Within B3LYP-D4/C-PCM with no outer waters, [AuCl<sub>3</sub>]²⁻ dissolved in water (trigonal planar, singlet) is found to have a minimum gold-to-chlorine bond distance of 2.526 Å and a length of the longest gold–chlorine bond of 2.535 Å.